* NaAgNpBr6 (P-31c, trigonal): r2SCAN+U unsigned on-site spin magnetic moment (Np, w/ SOC) 2.85 μ_B
* Mn2NiCuSb2 (R3m): DFT (r2SCAN) plasma energy 4.72 eV, square root of the mean-square Fermi velocity 9.64 ×10⁵ m/s, product of resistivity and mean free path 21.6 ×10⁻¹⁶ Ω m², lowest plasma frequency ωp 4.71 eV, maximum plasma frequency 4.73 eV, figure of merit ρλ along the optimal transport axis 21.1 ×10⁻¹⁶ Ω m²
* ScTiPd4 (Cmcm, orthorhombic): DFT (r2SCAN) colour parameter L* 76, color coordinate a* 3, yellowness (b*) -3, C* (CIELAB color) 4
* RbCaCdCl5 (C2/c, monoclinic): r2SCAN+rVV10 energy above the hull (EAH) 60 meV per atom, cohesive energy 3.50 eV/atom, ρ 2.81 g/cm3
* CsK5F6 (C2/m): r2SCAN shifted to the HSE06 gap n∞ 1.42, clamped-ion dielectric permittivity ε(∞) 2.03, 589 nm refractive index 1.43, static electronic birefringence 0.001, birefringence at 589 nm 0.001, constringence 91
* Mn2NbAl (Fm-3m, cubic): DFT (r2SCAN) ε2^inter(0.5 eV) 23, ε2^inter(0.75 eV) 31, ε2^inter(1 eV) 29, ε2^inter(1.25 eV) 30, ε2^inter(1.5 eV) 30, ε2^inter(2 eV) 17
* Ba3Al4 (Immm, orthorhombic): DFT (r2SCAN) Bader volume averaged over Ba sites 33.9 Å³, Bader volume averaged over Al sites 36.9 Å³
* Ag2PdF5 (Immm, orthorhombic): hybrid DFT (HSE06) theoretical band-gap energy 2.41 eV